formula  case  functional  remark  IR intensity increase ΔI per cell, as one line of the same peak height [km/mol]
amorphous SiO2 with 4.1 OH per nm²  gain peak (mostly the O-H stretch of hydrogen-bonded OH bonded to Si) in the infrared difference spectrum (after less before, reacting groups only, field normal to the surface, 20 cm-1 line width) of the step O-H* + SiMe3Cl → O-SiMe3* + HCl, 1.5 nm² cell  r2SCAN+rVV10  not checked against measurements; one small patch, and a learned potential made the glass; the product may have lower forms  23